First-principles data

At the DFT-LDA level, Ir4MgCd2Si (Amm2) (remark: doubtful: it includes the strain energy of another functional's geometry) shows a ΔE_mix vs. I4/mmm Ir4Cd3Si and I4/mmm Ir4Mg3Si of -13.08 meV atom⁻¹.